Simulation summary

| crystal | case | functional | remark | dissociation energy to interstitial F 5.2 Å inside the GaN, Fermi level at the bottom of the GaN conduction band [eV] |
|---|---|---|---|---|
| nitrogen-vacancy–fluorine complex near the interface of SiO₂-capped GaN(1-100) | 0.5 Å into the GaN from interface 1 | hybrid DFT (HSE06) | one site in one model; not checked against measurements | 2.92 |